Calculations on a dangling orbital on nitrogen bridging two Si atoms close to where nitrided SiO2 meets the (110) face of silicon (0.3 Å into the amorphous SiO2 from interface 2, total charge 0, reaction: N• + H2 → N-H + H) with LC-ωPBE (remark: one path at one site in one model; the released atom ends up bonded, not free; not checked against measurements) yield an Ea (forward) of 0.54 eV, a back-reaction barrier, Eb,rev of 1.73 eV and an energy change of the reaction (products minus reactants) of -1.20 eV.